[r2SCAN+rVV10] InMe3 adsorbed on TiN(111), with a full layer of F in the places of the next N, non-dissociative adsorption, θ = 1.08 nm⁻² (remark: an idealized termination): shortest bond from adsorbate In to surface F = 2.68 Å